Simulation summary

Q: What does r²SCAN+U+rVV10 give for the (01-11) surface of K4MnCl6 (space group R-3c) (remark: perhaps lowered by a distortion)?
A: The γ_surf is 0.4 J/m².

Q: What does r²SCAN+rVV10 give for the (02-21) K2Hg3Sn2 surface (space group R-3m, rhombohedral)?
A: The γ_surf is 0.3 J/m².

Q: What does r²SCAN+rVV10 give for the (010) MnV4Te4 surface (space group Cm, monoclinic)?
A: The γ_surf is 1.3 J/m².

Task: estimate the r2SCAN result for the (010) Al2SiO5 surface (space group Cmc2_1, orthorhombic) (remark: may be polar).
Answer: γ_surf 1.4 J/m²

Q: What does r2SCAN give for the (001) Ti2V3H surface (space group I-4m2, tetragonal)?
A: The γ_surf is 1.7 J/m².

Q: What does r2SCAN give for the (010) CuSbSe2 surface (space group Cmc2_1, orthorhombic)?
A: The γ_surf is 0.1 J/m².

Q: What does r2SCAN give for the (120) BeB2N2 surface (space group Pnnm, orthorhombic) (remark: perhaps lowered by a distortion)?
A: The γ_surf is 0.5 J/m².

Task: estimate the r2SCAN result for the (331) surface of LaMgCu4 (space group F-43m).
Answer: γ_surf 1.2 J/m²

Task: estimate the r²SCAN+U result for the (01-12) surface of Cr2O3 (space group R-3c).
Answer: γ_surf 1.6 J/m²

Task: estimate the r2SCAN result for the (11-20) ScZr2O3 surface (space group P-62m, hexagonal).
Answer: γ_surf 1.4 J/m²

Q: What does r2SCAN give for the (231) VAu4 surface (space group I4/m, tetragonal)?
A: The γ_surf is 1.2 J/m².

Task: estimate the PBEsol result for the (112) ThCr2Ge2 surface (space group I4/mmm, tetragonal).
Answer: γ_surf 1.6 J/m²

Q: What does r2SCAN give for the (332) alpha-Ca3N2 surface (remark: may be polar)?
A: The γ_surf is 0.9 J/m².

Q: What does r2SCAN give for the (01-15) surface of BaIn2Sn2Sb2 (space group R-3m)?
A: The γ_surf is 0.5 J/m².

Q: What does PBEsol give for the (001) LuCr2Ga4 surface (space group I4/mmm, tetragonal)?
A: The γ_surf is 1.5 J/m².

Task: estimate the r2SCAN result for the (001) Co6PdPt surface (space group P4/mmm, tetragonal).
Answer: γ_surf 1.9 J/m²

Task: estimate the PBEsol result for the (10-13) ZrTiVMn3 surface (space group P6_3mc, hexagonal) (without spin polarization).
Answer: γ_surf 2.9 J/m²

Q: What does r2SCAN give for the (012) BiNbReO6 surface (space group Pc, monoclinic)?
A: The γ_surf is 0.8 J/m².

Q: What does r2SCAN give for the (01-12) ZrTi3Cr2Mn3Fe3 surface (space group P3m1, trigonal)?
A: The γ_surf is 2.4 J/m².

Task: estimate the r²SCAN+rVV10 result for the (100) Cs8CrO5(N3)3F surface (space group P1, triclinic) (without spin polarization).
Answer: γ_surf 0.2 J/m²

Task: estimate the r2SCAN result for the (101) surface of Sr2Cu2O5 (space group Pbam) (remark: perhaps lowered by a distortion).
Answer: γ_surf 1.1 J/m²

Task: estimate the r2SCAN result for the (120) VMn2C surface (space group Pnma, orthorhombic).
Answer: γ_surf 2.5 J/m²

Task: estimate the r2SCAN result for the (11-23) surface of BaSrRuNbO6 (space group P63/mmc).
Answer: γ_surf 1.4 J/m²

Task: estimate the r2SCAN result for the (110) surface of A15 Nb3Si (space group Pm-3n).
Answer: γ_surf 2.2 J/m²